Computed values

1. FePd(11-20) slab (space group R-3m), d_slab = 9.5 Å: DFT (PBEsol) magnetic moment 1.65 μB/atom
2. Cd3F2BrCl3 (space group Fmm2): SevenNet-0 (machine-learned potential) formation energy -1.35 eV/atom
3. In4BAs2Sb3 (space group Cm), neutral Sb monovacancy (V_Sb) (next to 4 In), 30-atom supercell, elemental reference states: DFT (PBE) (remark: doubtful: it includes the strain energy of another functional's geometry) formation energy 0.52 eV
4. YNbMo4 (space group F-43m): DFT (PBEsol) density of states within about 0.4 eV of the Fermi level 0.649 states/eV per atom
5. Pb4SSe2Te (space group Cm): rev-vdW-DF2 formation energy -0.49 eV/atom
6. lithium bismuthate (space group R-3c): MACE-MPA-0 (machine-learned potential) volume 12.5 Å³/atom
7. AlGaAsSb (space group R3m): MACE-MPA-0 (machine-learned potential) volume 26.4 Å³/atom
8. CoAgAl2 (space group P4/mmm), (110) surface, 4.0 Å film: DFT (PBEsol) density of states within about 0.2 eV of the Fermi level 0.681 states/eV per atom
9. CdZnS2 (space group R3m), (11-20) surface, 8.0 Å film: PBE+D3(BJ) (remark: doubtful: it includes the strain energy of another functional's geometry) surface energy 0.52 J/m2
10. TiSn2S6 (space group C2/m), sheet, 2 layers: DFT-LDA hole mass (harmonic mean over directions) 0.309 m_e
11. gamma-indium monoselenide: r²SCAN+D3(BJ) calculated band gap 0.69 eV [experimental value: band gap = 1.25 eV (γ, single crystal, 298 K, PL peak energy, exfoliated multilayer flake about 20 nm thick, photoluminescence)]
12. ZrHfCN(1 1 0) slab (space group P4/mmm), d_slab = 9.2 Å: DFT (PBEsol) (remark: doubtful: the k-mesh, or the interpolation on it, may be too coarse) density of states within about 0.2 eV of the Fermi level 0.202 states/eV per atom